Compound	Case	Theory	Remark	Result
H interstitial near where Al2O3 meets the (0001) face of Al0.25Ga0.75N	Ga-face (0001) Al0.25Ga0.75N against a-Al2O3, interface 1, 3.8 Å into the amorphous side, neighbours 1 O (charge +1) or 2 Al (charge -1)	TASK	one site in one model; its depth differs with its charge; the same calculation in HSE06 missed its lab check	ε(+1/-1) − E_VBM, Al0.25Ga0.75N 2.49 eV
interstitial H near the interface of Si3N4 on the polar faces of Al0.25Ga0.75N	1.7 Å into the amorphous Si3N4 from interface 1, the metal face, (0001), of Al0.25Ga0.75N against Si3N4, bonded to 1 N at charge +1, bonded to 1 Ga at charge -1	r²SCAN	one site in one model; a metastable level in HSE06; the H stays a proton, with its electrons on the stack's own atoms; the same calculation in HSE06 missed its lab check	ε(0/-1) − E_VBM, Al0.25Ga0.75N 2.07 eV